[r2SCAN] intermetallic HoGa₂(112̄2) surface [No. 191]: work function φ = 4.08 eV
[LDA] La2Rh2Cd [P4/mbm], (301) surface: surface energy per unit area = 1.07 J/m2